Calculated properties

According to r2SCAN, ZnTe (space group F-43m) doped with 2.8×10²⁰ cm⁻³ Li occupying 1.56% of the Zn sublattice (periodically arranged neutral impurities, cell dimensions from r2SCAN+rVV10 for the undoped crystal, no spin-orbit interaction) (remark: not checked against measurements) has a rigid-band Fermi energy measured downward from the valence band edge of the dopant-free host at matched hole density of 0.102 eV and a N(EF) of the undoped host with rigid bands at the same hole concentration of 4.2e+21 per eV per cm³. At the LAK on r²SCAN geometries level, C-substituted GaAlAs2 (P-4m2, 3.12% of As atoms replaced, dopant density 6.8×10²⁰ cm⁻³) (neutral dopants arranged periodically in an ordered alloy, fixed undoped r2SCAN cell, without spin-orbit interaction) (remark: not checked against measurements) shows a depth of the Fermi level below the VBM of 0.176 eV and a CBM position above EF of 1.946 eV. At the TASK on r²SCAN geometries level, Si-substituted GaAlAs2 (P-4m2, 3.12% of As atoms replaced, dopant density 6.8×10²⁰ cm⁻³) (neutral dopants arranged periodically in an ordered alloy, fixed undoped r2SCAN cell, without spin-orbit interaction) (remark: not checked against measurements) shows a rigid-band Fermi energy measured downward from the valence band edge of the dopant-free host at matched hole density of 0.192 eV and a N(EF) of the undoped host with rigid bands at the same hole concentration of 5.7e+21 per eV per cm³. According to LAK on r²SCAN geometries, GaSb (space group F-43m) doped with 5.5×10²⁰ cm⁻³ Ca occupying 3.12% of the Ga sublattice (periodic charge-neutral dopants, lattice of the undoped crystal from vdW-corrected r2SCAN (rVV10), site point group 3m, no spin-orbit coupling) (remark: not checked against measurements; another form is close in energy, and other methods may prefer it) has a rigid-band Fermi energy measured downward from the valence band edge of the dopant-free host at matched hole density of 0.255 eV and a N(EF) of the undoped host with rigid bands at the same hole concentration of 3.4e+21 per eV per cm³. At the LAK on r²SCAN geometries level, ZnSe (space group F-43m) doped with 3.4×10²⁰ cm⁻³ P occupying 1.56% of the Se sublattice (periodically doped with neutral impurities, r2SCAN cell parameters from before doping, excluding SOC) (remark: not checked against measurements) shows a hole Fermi energy (Ev − EF) with the acceptors replaced by host atoms and their holes compensated by jellium of 0.089 eV. According to r2SCAN, Mg-substituted AlP (F-43m, Al-site dopant fraction 6.25%, dopant concentration 1.5×10²¹ cm⁻³) (periodically doped with neutral impurities, r2SCAN cell parameters from before doping, excluding SOC) (remark: not checked against measurements) has a hole Fermi energy (Ev − EF) with the acceptors replaced by host atoms and their holes compensated by jellium of 0.206 eV. At the TASK on r²SCAN geometries level, germanium (space group Fd-3m) with a substitutional zinc concentration of 1.4×10²¹ atoms/cm³ (3.12 at.%) (neutral dopants in a periodic supercell, undoped r2SCAN lattice parameters, without SOC, CBM taken at L) (remark: not checked against measurements; the Fermi level is uncertain) shows a depth of the Fermi level below the VBM of 0.851 eV and a CBM position above EF of 1.475 eV. At the LAK on r²SCAN geometries level, N-substituted ZnSe (F-43m, Se-site dopant fraction 6.25%, dopant concentration 1.4×10²¹ cm⁻³) (periodically doped with neutral impurities, r2SCAN cell parameters from before doping, excluding SOC) (remark: not checked against measurements) shows a hole Fermi energy (Ev − EF) with the acceptors replaced by host atoms and their holes compensated by jellium of 0.219 eV.